{"formula": "HfRhCoIn", "sg": "I-4m2", "case": "iron-for-rhodium substitution, 1 in every 8 substituted", "xc": "DFT-PBEsol", "remark": "doubtful", "lattice constant a [Å]": 4.454, "lattice constant c [Å]": 6.253, "mean distance from the doped site to its 8 nearest neighbours [Å]": 2.674, "change in volume per atom [%]": -0.909}